[mBEEF] Sr2MgS3 [No. 164]: mean electron mass = 0.47 m_e
[AM05] Ag4Cd2Si2Se7S [No. 6]: mean electron mass = 0.10 m_e
[TASK] Mg2In2Se3Te2 [P-3m1]: mean electron mass = 0.32 m_e
[DFT-r2SCAN] LaRhTe [No. 216]: mean electron mass = 0.37 m_e
[vdW-DF3-opt2] Zn6SeTe5 [R3]: mean electron mass = 0.09 m_e
[DFT-PBEsol] CsRbK2Au2Bi2 [No. 6]: mean electron mass = 0.24 m_e
[TASK] In2GaAlSb4 [Amm2]: mean electron mass = 0.05 m_e
[DFT-PBEsol] AuInSTe [No. 9]: mean electron mass = 0.26 m_e
[DFT-HSE06] Y2Se3 [No. 167]: mean electron mass = 0.82 m_e
[optPBE-vdW] BaCd2O3 [P-3m1]: mean electron mass = 0.24 m_e
[DFT-r2SCAN] Be2SnPbP4 [No. 82]: mean electron mass = 0.31 m_e
[mBJ] CaAuO2 [C2/m]: mean electron mass = 0.47 m_e
[r²SCAN+D3(BJ)] ZrSnPtS6 [No. 156]: mean electron mass = 0.59 m_e
[DFT-r2SCAN] LiCu2VSeS3 [No. 8] (remark: doubtful): mean electron mass = 2.91 m_e
[r²SCAN+D3(BJ)-ATM] HfSe2IBr [C2]: mean electron mass = 0.72 m_e
[DFT-PBEsol] TlInRuH6 [P312]: mean electron mass = 0.53 m_e